{"formula": "Co₄N", "sg": "No. 221", "case": "-2% uniaxial strain along [001]", "xc": "DFT-PBEsol", "strain energy [meV/atom]": 4.996, "stress along the uniaxial loading direction (positive for tension) [GPa]": -8.369}
{"formula": "HfPdNiAl", "sg": "No. 186", "xc": "rSCAN", "formation energy [eV/atom]": -0.74}